First-principles data

| crystal | system | functional | remark | result |
|---|---|---|---|---|
| Ni solute occupying a host-atom site in the Σ5 (210)/[001] symmetric tilt GB of fcc Cu | Ni at one atom per 0.14 nm² of GB, loading along the GB normal at 0 K, no Poisson relaxation, 30-site bicrystal cell, narrowest dimension 3.6 Å, GB separation 12 Å, strain from clean bicrystal length L0, σ > 0 in tension | RPBE | the boundary hardly binds this guest, so it's unlikely to reach this coverage | normal component of stress at 0% extension 0.9 GPa; normal component of stress at 3% extension 4.9 GPa; normal component of stress at 6% extension 8.1 GPa; normal component of stress at 9% extension 10.5 GPa; normal component of stress at 12% extension 12.4 GPa; normal component of stress at 15% extension 13.8 GPa |
| a perfect crystal of hcp Ru | pulled normal to (10-11) at 0 K with the lateral lattice held and no shear, in its smallest cell, which allows no slip, tension positive | RPBE | - | normal component of stress at 18% extension 41.6 GPa; normal component of stress at 18.75% extension 41.6 GPa; normal component of stress at 19.5% extension 41.5 GPa; normal component of stress at 21% extension 41.2 GPa; normal component of stress at 24% extension 39.6 GPa; normal component of stress at 27% extension 37.4 GPa |